Computed values

Formula	Symmetry	Case	Theory	Formation energy E_f [eV]
cubic tin monotelluride	-	neutral vacancy on the tellurium sublattice (VTe), tellurium chemical potential at its upper limit	r²SCAN+rVV10	2.08
cubic Tm2Sn2O7 (thulium stannate)	#227	neutral vacancy on the oxygen sublattice (VO), oxygen chemical potential at its upper limit	HSE06	3.71